Computed values

formula & symmetry & functional & remark & structural energy difference relative to the Ia$\bar{3}$ form [meV/atom] \\
\hline
In2O3 & Pnma & r2SCAN+D4 & doubtful: it includes the strain energy of another functional's geometry & 215.5 \\